First-principles data

At the PBEsol ΔSCF on r2SCAN+rVV10 geometries level, a C atom (bonded to N and 3 C) of intact adsorbed Ta(NtBu)(NEt2)3 on bare NiSi (010) substrate (Pnma axes, b < a, c) (coverage 0.44 per nm²) (remark: not checked against measurements; the thin slab distorts; the surface is metastable, as it has a lower form; the hole is probably overscreened in this small cell; a charge-transfer final state, so the main line may lie higher) shows a core-level C 1s binding-energy shift (relative to C bonded to N and 3 C in gaseous Ta(NtBu)(NEt2)3, after adding the adsorbate-free surface's work function) of 0.49 eV.
According to harmonic transition-state theory on r2SCAN+rVV10//rev-vdW-DF2, the reaction Rh(MeCp)(chd)* + O* → Rh(cyclo[C(CH2)CHCHCHCH])(chd)* + OH* on Rh(211) precovered with 7.9 O per nm² (1.78 nm² cell, chd: 1,3-cyclohexadiene) (remark: the same calculation in rev-vdW-DF2 missed its lab check on clean surfaces' barriers; the layer rearranges into a higher form than its reference, and a lower one may exist; an adsorbate's ring lies on the surface, and has nearly left its metal; the slab's lower magnetic state isn't used; may be too fast, as any rise to the separated fragments isn't counted) has a log10 of the forward rate coefficient in s⁻¹ per surface site at 200 °C, for unit coverages of the reactants of 5.9, a log10 of the forward rate coefficient in s⁻¹ per surface site at 300 °C, for unit coverages of the reactants of 7.1 and a log10 of the forward rate coefficient in s⁻¹ per surface site at 400 °C, for unit coverages of the reactants of 8.0.
At the HSE06 ΔSCF on r2SCAN geometries level, a Zn atom (neighbours O at 1.88, 1.98 and 2.08 Å; H at 1.60 Å; nearest metal Zn at 2.58 Å; 1.6 Å from the defect) at interstitial H (charge -1; as H on metal; nearest metals Zn at 1.6 Å, Zn at 1.7 Å, Zn at 3.2 Å, Zn at 3.2 Å and Zn at 3.2 Å) in amorphous oxide of In and Zn in the atomic ratio 1:2 (remark: not checked against measurements; a learned potential made the glass; usually not the lowest form at this charge; without the cell's charged background, about 0.2 eV higher per unit of positive charge) shows a Zn 2p core-level binding energy shift relative to the Zn average in the defect-free film of 0.14 eV.
At the LAK on r2SCAN geometries level, a Ga atom (bonded to 4 O; 3.77 Å from the defect) at interstitial H (charge -1; as H on metal; nearest metals Ga at 1.5 Å, Ga at 2.3 Å, Ga at 2.9 Å, Ga at 3.3 Å and In at 3.4 Å) in amorphous oxide of In and Ga in the atomic ratio 1:5 (remark: such values missed their lab check; a learned potential made the glass; usually not the lowest form at this charge) shows a ⁷¹Ga quadrupole coupling C_Q (eQV_zz/h) of 19.2 MHz.